Calculated properties

Rh(111) (clean surface), reaction Ru(EtCp)2 → C14H17Ru* + H* (by C-H scission; Ru(EtCp)2 = bis(ethylcyclopentadienyl)ruthenium) at a full inhibitor layer of aniline (bound by aniline → C6H6N* + ½ H2; 3.0 per nm²), less one molecule per cell,, simulation cell cross-section 0.99 nm²
functional: r2SCAN+rVV10
remark: r2SCAN+rVV10's magnetism here may be an artefact
Bader charge of the reacting Rh atom at the transition state: 0.06 e
Bader charge of the reacting C atom at the transition state: -0.21 e
Bader charge of the reacting H atom at the transition state: 0.04 e